Calculated properties

tetragonal Fe2Ru3Al (P4/mmm, #123)
functional: r2SCAN
E_form: -0.22 eV/atom

Al2WO6 (Pbcn)
functional: r2SCAN+U
E_form: -2.81 eV/atom

tetragonal LaBiOS2 (P4/nmm, #129)
functional: vdW-DF3-opt2
E_form: -1.88 eV/atom

monoclinic Na3Ni(AsO4)(CO3) (P2_1/m, #11)
functional: HSE06
volume: 12.1 Å3/atom

tetragonal Hg2SnSiAs4 (I-4, #82)
functional: r2SCAN+rVV10
G-modulus: 29 GPa
Young's modulus E: 75 GPa

monoclinic Nb3Mo2C (P2_1/m, #11)
functional: r2SCAN
volume: 15.3 Å3/atom

Ti3Ir8Ga (P4/mmm), (111) surface
functional: r2SCAN
surface energy: 2.85 J/m²

orthorhombic La2Co2S5 (Pnma, #62)
functional: r2SCAN+rVV10
E_form: -1.58 eV/atom

Mn3CrTe6 (P-31c)
functional: r2SCAN
E_form: -0.46 eV/atom

CrSe (P4/nmm)
functional: r2SCAN
computed band gap Eg: 0.00 eV

rhombohedral CaPbO3 (R3c, #161)
functional: DD-r2SCANH with spin-orbit coupling
energy by which the lowest direct gap exceeds the band gap with the DD-r2SCANH functional: 0.00 eV

tetragonal KTl8SbTe6 (I4/m, #87)
functional: r2SCAN+rVV10
calculated density: 8.12 g/cc
decomposition energy (negative if stable): -1 meV per atom
crystal binding energy relative to isolated atoms: 2.77 eV/atom

orthorhombic BaCoPtO4 (Pmc2_1, #26)
functional: r2SCAN+U
computed Eg^dir: 1.37 eV

Ba3Ir2O9 (R-3c)
functional: r2SCAN
remark: not an altermagnet
transport spin polarization for the optimal current direction: 0.00 %
largest altermagnetic band splitting: 0.00 eV
mean altermagnetic spin-splitting energy ⟨ΔE⟩: 0.000 eV

rhombohedral HgMnS2 (R3m, #160)
functional: r2SCAN
E_form: -0.64 eV/atom

hexagonal Mn3C (P6_322, #182), double counting: fixed, bands: r2scan, kelvin: 600
functional: r2SCAN+DMFT at 600 K with a fixed double counting
magnetic-ion contribution to the states at the poorer edge of the DMFT gap (0 if there is no gap or a wide band sets it): 0.00 %